Computed values

Formula  Symmetry  Method  Remark  Crystal density [g cm⁻³]  Mean nearest-neighbour distance [Å]  Lattice parameter a [Å]  Lattice constant c [Å]  Se–neighbour distance averaged over the 4 closest atoms [Å]  S–neighbour distance averaged over the 4 closest atoms [Å]
Hg₂Zn₈SeS₅Te₄  R3m  DFT-PBEsol  doubtful: the k-mesh, or the interpolation on it, may be too coarse  5.724  2.434  4.100  100.1  2.472  2.409